CH<sub>3</sub>CH(ads) → CH<sub>3</sub>C(ads) + H(ads) on the Rh(211) surface by optB88-vdW//rev-vdW-DF2 (remark: not checked against measurements) -> reaction energy (each species adsorbed separately) -0.49 eV
decomposition of surface-bound CH<sub>3</sub>C(C)C(CH)CH<sub>3</sub> to CH<sub>3</sub>C(C)C(C)CH<sub>3</sub>* and H* on Ru/Si-terminated CsCl-type RuSi (110) by optB88-vdW//rev-vdW-DF2 (remark: the same calculation in rev-vdW-DF2 missed its lab check) -> activation barrier from the adsorbed reactant 0.40 eV
amorphous indium gallium oxide with an atomic In:Ga ratio of 2:1, 22 O atoms (those within 4 Å of the defect) at an O vacancy holding one H (charge +1; as H on metal; the missing O was bonded to 1 In and 2 Ga; nearest metals Ga at 2.1 Å, Ga at 2.5 Å, In at 3.1 Å, Ga at 3.2 Å and Ga at 3.6 Å) by r2SCAN (remark: not checked against measurements; a learned potential made the glass; without the cell's charged background, about 0.2 eV higher per unit of positive charge) -> mean initial-state O 1s binding-energy shift (relative to the same atoms without the defect) 0.17 eV
Ga<sub>2</sub>O<sub>3</sub> (C2/m), β-Ga2O3 structure, b < c < a, β = 104°, uniaxial compression along [010], all other stress components relaxed by r2SCAN (remark: past the first instability in r2SCAN) -> lowest phonon frequency (over a small supercell's wavevectors without the translations, negative if imaginary, at 12% compressive strain) 2.59 THz, lowest phonon frequency (over a small supercell's wavevectors without the translations, negative if imaginary, at 20% compressive strain) -4.48 THz, lowest phonon frequency (over a small supercell's wavevectors without the translations, negative if imaginary, at 30% compressive strain) -10.04 THz
Zn and Ti co-doped wurtzite AlN (8.33% and 8.33% of cation sites, respectively), (0001) growth plane, +2% biaxial strain, disorder represented by a single quasi-random Al<sub>40</sub>Zn<sub>4</sub>Ti<sub>4</sub>N<sub>48</sub> supercell by r2SCAN (remark: the same calculation in r2SCAN+rVV10 missed its lab check) -> optical permittivity perpendicular to c 4.74, optical permittivity along c 5.11
isolated slab with 2 metal-atom layers built from bulk P21/c HfO<sub>2</sub> in the (-111) orientation, with 4 adsorbed H<sub>2</sub>O per face in a 44 Å² surface unit cell by HSE06 on r²SCAN+rVV10 geometries (remark: not checked against measurements; some molecules are loosely bound and turn easily; sensitive to the arrangement of H) -> magnitude of the difference between its faces' vacuum levels 0.00 eV, change in ionisation energy from the bare film (from the bulk band edge, mean of both faces) -1.72 eV
InGaZnO<sub>4</sub> in a low-density amorphous state at 5.53 g/cm³, O atom (bonded to 2 In, 1 Ga and 1 Zn at 1.91 to 2.55 Å), quenched sample no. 1, free of defects by r2SCAN (remark: such values missed their lab check; a learned potential made the glass) -> quadrupole coupling C_Q of ¹⁷O 2.92 MHz, field-gradient asymmetry η 0.49
phenol adsorbed on hydroxylated anatase TiO2(001), with 4.7 terminal OH per nm², coverage 0.78 × 10¹⁴ cm⁻², molecular state by r²SCAN+rVV10 (remark: the real surface's reconstruction is left out) -> deformation energy of the surface 0.12 eV, deformation energy of the adsorbate 0.05 eV, interaction energy of the deformed adsorbate and surface -1.13 eV, nonlocal dispersion term of the adsorption energy -0.35 eV
polar orthorhombic (Pca21) HfO2 with Sr on 3.12% of the cation sites and compensating vacancies on 1.56% of the O sites, (111) film at +2% biaxial strain, one quasi-random Hf31SrO63 cell, uniform polarization reversal with the polar and spacer layers swapping roles by r²SCAN+rVV10 (remark: not checked against measurements) -> energy of the reversed state relative to the start, with the dopants left in place 12.1 meV per formula unit, spontaneous polarization (half the charge switched along c) 45.2 μC/cm², spontaneous polarization (normal to the film) 25.7 μC/cm²
cubic BP, Ta interstitial (Ta<sub>i</sub>) by DD-RSH-CAM -> distance from the Ta atom to its nearest neighbour, B (charge +1) 2.08 Å, distance from the Ta atom to its nearest neighbour, B (charge 0) 2.07 Å, distance from the Ta atom to its nearest neighbour, B (charge -1) 2.10 Å
Ti substituting for Al at the Σ3 (112)[1-10] symmetric tilt grain boundary in CsCl-type NiAl, one solute atom per 0.80 nm² by PBEsol (remark: not checked against measurements) -> segregation energy from a substitutional site in bulk NiAl (negative if bound) (most stable site) -0.05 eV
alpha-quartz SiO2 (P3221), C on O's site next to P on Si's site, charge 0, spin 1/2, about C1 symmetry, nucleus: O with 1 P at 1.58 Å and 1 Si at 1.65 Å, 2.64 Å from the atom with the most spin by PBEsol on HSE06 geometries -> isotropic ¹⁷O hyperfine coupling a -5.38 MHz, axial ¹⁷O hyperfine coupling b (A∥ = a + 2b) -6.26 MHz, quadrupole coupling eQVzz/h of ¹⁷O -6.59 MHz, net spin on the atom (in its Voronoi cell) 0.035 electrons
SiH2N(C(CH3)(NCH3))(CH3) adsorbed on Si-terminated MnP-type RhSi(011) (axes b < a < c) by rev-vdW-DF2 (remark: this method missed its lab check) -> formation energy (against CH4(g), NH3(g), SiH4(g) and H2(g)) 1.50 eV
a-Al<sub>2</sub>O<sub>3</sub> with a surface OH coverage of 7.2 per nm², reaction [C4H12NSi]* + Mo(PhEt)2 → [C4H12NSi]Mo(PhEt)* + PhEt (Mo(PhEt)2 = bis(ethylbenzene)molybdenum) at a full inhibitor layer of bis(dimethylamino)dimethylsilane (bound by SiMe2(NMe2)2 + H* → SiC4H12N* + C2H7N; 1.8 per nm²), less one molecule per cell,, 1.11 nm² surface unit cell by rev-vdW-DF2//r²SCAN+rVV10 (remark: not checked against measurements; crowded by its periodic images; from a constrained structure, not a true saddle; one patch of a glass that a learned potential made; the slab has a lower form) -> activation barrier (from the adsorbed state) 3.01 eV
LaZn<sub>5</sub> (P6/mmm), r²SCAN geometry by PBEsol + Boltzmann transport with a constant mean free path (remark: the same calculation in r2SCAN missed its lab check) -> apparent carrier density from the size of the mean Hall coefficient at 295 K 3.27 ×10²² cm⁻³, Hall mobility at 295 K per nm of mean free path 1.14 cm²/(V s)
clean Ir(111) surface, C atom (bonded to 3 H and O) of intact adsorbed MeOH, 0.98 nm⁻² coverage by r²SCAN ΔSCF on r²SCAN+rVV10 geometries -> core-level C 1s binding energy (from the Fermi level, calibrated to one measured line) 286.00 eV
amorphous In<sub>2</sub>O<sub>3</sub>, O atom (bonded to 3 In; 3.87 Å from the defect) at interstitial H (charge +1; as a hydroxyl; nearest metals In at 2.9 Å, In at 2.9 Å, In at 2.9 Å, In at 3.1 Å and In at 3.1 Å) by LAK on r²SCAN geometries (remark: such values missed their lab check; a learned potential made the glass; the sign means little, as η is near 1) -> quadrupole coupling C_Q of ¹⁷O 4.38 MHz
ring opening of Si(OH)<sub>2</sub>O(SiH<sub>2</sub>O) (a cluster model for strained SiO<sub>2</sub>) by H<sub>3</sub>PO<sub>4</sub> in water at the Si–O bond of Si(OH)<sub>2</sub>-O, 3 additional explicit water molecules, 1 M etchant, associative mechanism by r²SCAN-D4/SMD//B3LYP-D4 (remark: this method missed its lab check) -> Gibbs energy of the reactant complex relative to the separated reactants (25 °C) 7.5 kJ/mol, Gibbs energy of the first transition state relative to the separated reactants (Si-O forms, 25 °C) 17.2 kJ/mol, Gibbs energy of the first intermediate relative to the separated reactants (adduct, 25 °C) -13.9 kJ/mol, Gibbs energy of the second intermediate relative to the separated reactants (adduct, 25 °C) 7.2 kJ/mol, Gibbs energy of the third transition state relative to the separated reactants (Si-O breaks and 2 H transfers, 25 °C) 11.1 kJ/mol, Gibbs energy of the product complex relative to the separated reactants (25 °C) -91.5 kJ/mol
the gas-phase dissociation GeCl2(OMe2) → GeCl2 + Me2O by PBE0-D3(BJ)//ωB97X-D3(BJ) (remark: not checked against measurements) -> bond dissociation energy at 0 K 0.65 eV
NiCl<sub>2</sub>(10-14) surface, reaction Ni* + Cl* + Htfac(g) → Ni(tfac)* + HCl(g) (tfac = trifluoroacetylacetonate) at a top Ni atom (originally bonded to 5 Cl), surface unit cell of 1.44 nm² by RPBE//r²SCAN+rVV10 (remark: not checked against measurements) -> reaction energy of the ligand's uptake 0.89 eV
the aqueous cleavage of the Ga-As bond of GaCl2(H2O)-AsH2 (a cluster model of GaAs) by HBr, 3 further explicit waters, etchant at 1 mol/L, its parts already together, a path on which the metal first binds the new group by r²SCAN-D4/SMD//B3LYP-D4 (remark: this method missed its lab check; the metal has fewer neighbors than in many solids, so may react far more easily than its film; the metal may hold too few waters; ωB97M-V's barriers on metals are below measured ones) -> Gibbs energy barrier at 25 °C (largest rise from the reactants or any minimum reached first) 35.0 kJ/mol, log10 of the Eyring rate per bond in s⁻¹ (25 °C, 1 mol/L of preassociated etchant) 6.7
dissociative attachment process e + WO2H2 → O + W(O)H2⁻ in the gas phase by ωB97M-V//ωB97X-D3(BJ) (remark: not checked against measurements; a ground state's spin is unsure) -> thermochemical threshold energy at 0 K 5.98 eV
L12 Pd<sub>3</sub>Sn (Pm-3m) by r2SCAN -> lattice constant a 4.002 Å; vs experiment: a = 3.976 Å (L1_2)
Ru (P6<sub>3</sub>/mmc), Nb_Ru at the (0001) I2 stacking fault by r2SCAN -> Bader charge of Nb (on the site nearest the fault plane) 1.31 e, distance from Nb to its nearest atom (on the site nearest the fault plane) 2.69 Å, Bader charge of Nb (far from the fault) 1.31 e, distance from Nb to its nearest atom (far from the fault) 2.674 Å, relaxation volume (far from the fault) 4.1 Å³